First-principles data

Q: What does r²SCAN + harmonic transition-state theory give for a regular Hf-O bond near the interface of amorphous HfO2 on amorphous SiO2 (2.1 Å into the amorphous HfO2 from interface 1, total charge 0, reaction: among the atoms of Hf-O + H2O, a step that breaks Hf-O, Hf-O, Hf-O and O-H and forms Hf-O, Hf-O, Hf-O, Hf-O, Hf-O and O-H) (remark: one path at one site in one model; a more direct path may be much lower; only H's modes are counted; no tunnelling; not checked against measurements)?
A: The KIE (k<sub>H</sub>/k<sub>D</sub>) of the forward reaction at 125 °C is 3.9, the KIE (k<sub>H</sub>/k<sub>D</sub>) of the forward reaction at 400 °C is 2.4, the reverse H/D kinetic isotope effect at 125 °C is 3.8 and the reverse H/D kinetic isotope effect at 400 °C is 2.4.